| compound | symmetry | system | functional | remark | isotropic ¹⁷⁷Hf hyperfine coupling a [MHz] | axial ¹⁷⁷Hf hyperfine coupling b (A∥ = a + 2b) [MHz] |
|---|---|---|---|---|---|---|
| monoclinic hafnium oxide | P21/c | F-Nb pair (F(i)–Nb(Hf)), charge +1, spin 1/2, about C1 symmetry, nucleus: Hf with 7 O at 2.06 to 2.27 Å and 1 F at 2.23 Å, 2.2 Å from the atom with the most spin | PBEsol on HSE06 geometries | the isotropic part lacks core polarization | -7.06 | 1.04 |